Compound	Symmetry	Functional	Remark	Alloy formation energy referenced to the Im-3m phases of indium and tin [meV/atom]
InSn$_{3}$	Fm-3m	PBE	doubtful: the cell and its end members may not have kept one structure	10.59
In$_{3}$Sn	Fm-3m	LDA	doubtful: it includes the strain energy of another functional's geometry	-16.96